Calculated properties

## silicon ditelluride (Pa-3), -1.6% axial strain in the [111] direction
r2SCAN+rVV10 results
calculated bandgap energy: 0.00 eV

## Fe3Rh2PtNi2 (Cm)
HSE06 results
calculated bandgap energy: 0.00 eV